First-principles data

nadorite (PbSbO₂Cl) by DFT (PBEsol) -> mean high-frequency relative permittivity 5.958, polarization-averaged long-wavelength refractive index 2.441; vs experiment: refractive index 2.35 (nadorite, at 589 nm)
YbNiGa intermetallic (space group Pnma), (001) surface, 3.7 Å slab by r2SCAN meta-GGA -> mean nearest-neighbor separation 2.436 angstrom, film thickness (nucleus to nucleus) 2.764 angstrom, shortest interatomic contact 2.334 angstrom
V₂Co₂Au intermetallic (space group P4/mbm), Co_Au⁰, 30 atoms/cell by r2SCAN meta-GGA (remark: doubtful: the cells may be in different spin or electronic states, so their differences needn't come from the stated change) -> density of electronic states g(E) within roughly 0.4 eV on either side of the Fermi level 0.811 states/eV per atom, DOS spin polarization near EF -0.39 %, total spin moment ms of the cell 0.857 μB, maximum atom-resolved spin moment 1.765 μB
MgAu₂Sn intermetallic (space group Fm3̄m), (110) surface, 4.8 Å slab by DFT (PBEsol) -> density of electronic states g(E) within roughly 0.2 eV on either side of the Fermi level 0.370 states/eV per atom
UIrAl (space group P-62m) by DFT (PBEsol) -> V/N 18 Å^3/atom
Mg2CdZnO4 (space group P-4m2), neutral Zn-on-Cd antisite, 32-atom cell by revTPSS -> calculated largest eigenvalue gap in the neighborhood of the Fermi level 1.437 eV, calculated E_gap (HOMO-LUMO) 1.437 eV
HfPd₂In intermetallic (space group P4/mmm), Ag_In, ε_biaxial = +1.6%, strain plane (001) in the ordered-cell basis, Ag doping level 25% by rev-vdW-DF2 -> density of electronic states g(E) within roughly 0.4 eV on either side of the Fermi level 0.579 states/eV per atom
InSbSSe₂, V_Se⁰ (next to 3 Sb) in a sheet, 35 atoms/cell by HSE12 (remark: doubtful) -> E_vac − E_VBM 5.7 eV
Mg₅Cu intermetallic (space group P6̄2m), (101̄0) surface, 18.4 Å slab by TM -> density of electronic states g(E) within roughly 0.2 eV on either side of the Fermi level 0.390 states/eV per atom
lanthanum niobium oxide (LaNb₂O₆) (space group C2/m), (110) surface, 11.0 Å slab by HSE06 hybrid DFT (remark: doubtful: it includes the strain energy of another functional's geometry) -> surface formation energy 0.6 J/m²
CoNi₄ intermetallic (space group I4/m) by DFT (PBEsol) -> magnetic moment 0.8 Bohr magnetons per atom
La₂IrPt₃Ga₄ intermetallic (space group C222), Pb_Ga (site 2 of 3), substituted fraction x = 1/12 by HISS -> density of electronic states g(E) within roughly 0.4 eV on either side of the Fermi level 0.408 states/eV per atom